Simulation summary

Task: estimate the r2SCAN-D4/SMD//B3LYP-D4 result for the oxidation of the Ge–Si bond in the SiGe cluster model Ge(OH)2F-SiH3 by H2O2 in aqueous solution (3 further explicit waters, etchant at 1 mol/L, multistep oxidation) (remark: this method missed its lab check).
Answer: Gibbs energy of the reactant complex relative to the separated reactants (25 °C) 15.2 kJ/mol, Gibbs energy of the first intermediate relative to the separated reactants (with the bond whole, 25 °C) 29.5 kJ/mol, Gibbs energy of the second transition state relative to the separated reactants (Ge-Si breaks and H transfer, 25 °C) 35.7 kJ/mol, Gibbs energy of the second intermediate relative to the separated reactants (with the bond broken and nothing in its place, 25 °C) -24.6 kJ/mol, Gibbs energy of the third intermediate relative to the separated reactants (with the bond broken and nothing in its place, 25 °C) -33.5 kJ/mol and Gibbs energy of the fourth transition state relative to the separated reactants (Ge-O forms, O-O breaks and 3 H transfers, 25 °C) 7.2 kJ/mol